Simulation summary

* SiSbTe3 (Cm), Cm ordering, 63% unlike pairs: rev-vdW-DF2 enthalpy of formation -0.01 eV/atom
* Pd12AuPb3 (P4/mmm): r2SCAN enthalpy of formation -0.23 eV/atom
* SeO2 (P2_1): RPA@r2SCAN enthalpy of formation -0.71 eV/atom; vs experiment: SeO2 (P42/mbc): formation enthalpy -225.4 kJ/mol (298 K)
* BaAsP2 (P-1): r2SCAN enthalpy of formation -0.80 eV/atom
* CsMnOsO6 (P-31m): r2SCAN enthalpy of formation -1.36 eV/atom
* Sr4TaNbO9 (P3c1): PBEsol enthalpy of formation -3.03 eV/atom
* ordered RhPdSb0.5As0.5 (P4mm): HSE06 enthalpy of formation -0.68 eV/atom
* Co3Rh5 (P4/mmm): PBEsol enthalpy of formation 0.07 eV/atom
* GeC2N4 (Pn-3m): MACE-MPA-0 (machine-learned potential) enthalpy of formation 0.18 eV/atom
* C16H11IO (P1): TM (remark: doubtful: it includes the strain energy of another functional's geometry) enthalpy of formation -0.06 eV/atom
* Li9Mg2CoO3 (P-3m1): HSE06 (remark: doubtful: it includes the strain energy of another functional's geometry) enthalpy of formation -0.77 eV/atom
* AgAuAl2S4 (P2221): PET-OMat-S+D3(BJ) (machine-learned potential) enthalpy of formation -0.74 eV/atom
* Lu5Cu4Al (P4/mmm): PBEsol enthalpy of formation -0.29 eV/atom
* Co3Ga2SnGe (C2/c), spin-polarized, FM: BEEF-vdW (remark: doubtful: it includes the strain energy of another functional's geometry) enthalpy of formation -0.08 eV/atom
* Zr3NiGa2Al3 (P-62m): TM (remark: doubtful: it includes the strain energy of another functional's geometry) enthalpy of formation -0.68 eV/atom
* Ba5Mg (P-62m): PET-OMat-S (machine-learned potential) enthalpy of formation 0.07 eV/atom
* Pt2PdFe9 (P4/mmm): PBEsol enthalpy of formation 0.01 eV/atom
* Sr4SbNBr2 (P2_1/m): HSE06 enthalpy of formation -1.44 eV/atom
* Ta2Rh2In (I4/mmm): MACE-MPA-0 (machine-learned potential) enthalpy of formation -0.43 eV/atom
* SrMg2Bi2O8 (R-3): HSE06 enthalpy of formation -1.60 eV/atom
* HfSn2S6 (C2/m): MACE-MPA-0+D3(BJ) (machine-learned potential) enthalpy of formation -0.91 eV/atom
* Al4NP2As (Pmm2): LDA enthalpy of formation -0.67 eV/atom
* K3FeO4 (I4/mmm): r2SCAN enthalpy of formation -1.43 eV/atom
* Hf5Sc2N3 (R-3m): r2SCAN enthalpy of formation -1.21 eV/atom